orthorhombic NaLiSn₂S₅ in Ama2; DFT-r2SCAN; density 3.08 g/cm³; cohesive energy E_c 3.46 eV per atom